| compound | space group | system | theory | remark | result |
|---|---|---|---|---|---|
| Ti<sub>3</sub>WSe<sub>3</sub>Te<sub>5</sub> | P3m1, #156 | on the lattice of WMo3Se3Te5 | vdW-DF-C09 | - | theoretical band gap 0.0 eV |
| CuLiSb | P6<sub>3</sub>mc, #186 | - | SCAN | - | density of states within about 0.2 eV of the Fermi level 0.440 states/eV per atom |
| Mo<sub>2</sub>As<sub>2</sub>O | R-3m, #166 | -1.5% uniaxial strain along [0001] | PET-MAD-S 1.6 (machine-learned potential) | - | volume 20 Å³/atom |
| Ir<sub>2</sub>PdPtSi<sub>4</sub> | Pm, #6 | - | PBE | - | volume 15 Å³/atom |
| SnGeSSe<sub>3</sub> | P3m1, #156 | - | GW (G0W0 from PBE) | - | theoretical band gap 0.6 eV |
| Ag2MgGeS4 | I-4 | - | PBEsol | - | density 4.194 g/cm³; mean distance to the nearest neighbour 2.334 Å; lattice constant a 5.653 Å; lattice constant c 10.93 Å; mean distance from the Mg site to its 4 nearest neighbours 2.443 Å |
| Zr<sub>3</sub>N<sub>2</sub> | R-3c, #167 | +3.6% shear strain between [0001] and [1-100] | PBE | - | mean distance to the nearest neighbour 2.253 Å; shortest distance from Zr to its first shell of neighbours 2.242 Å; longest distance from Zr to its first shell of neighbours 2.343 Å |
| Ta<sub>3</sub>HfC<sub>4</sub> | Pm-3m, #221 | - | r²SCAN | doubtful | density of states within about 0.2 eV of the Fermi level 0.268 states/eV per atom |
| Sn<sub>2</sub>Ni<sub>2</sub>TiHf | Pmn2<sub>1</sub>, #31 | +3% biaxial strain in the (100) plane | PBE | - | volume 19 Å³/atom |
| MnPS<sub>3</sub> | C2/m, #12 | -3% biaxial strain in the (001) plane | rev-vdW-DF2 | - | magnetic moment 0.0 μB/atom |
| Cd<sub>3</sub>MgSe<sub>4</sub> | P3m1, #156 | - | PBE0@PBE | - | theoretical band gap 2.4 eV |
| InGaNAs | P3m1 | - | PBE | - | volume 20 Å³/atom |
| Mo<sub>5</sub>Nb<sub>3</sub>N<sub>8</sub> | Cm, #8 | - | PBE | - | shortest distance from N to its first shell of neighbours 2.172 Å; longest distance from N to its first shell of neighbours 2.235 Å |
| Ruddlesden-Popper RuBa<sub>2</sub>O<sub>4</sub> | - | -1% uniaxial strain along [100] | PBEsol | - | volume 15 Å³/atom |
| ScPb2TaO6 | Pmm2 | +2% uniaxial strain along [001] | r²SCAN | - | electron effective mass 0.36 m_e |
| Mn<sub>12</sub>ScLuP<sub>7</sub> | Pm, #6 | - | PBE | - | formation energy -0.7 eV/atom |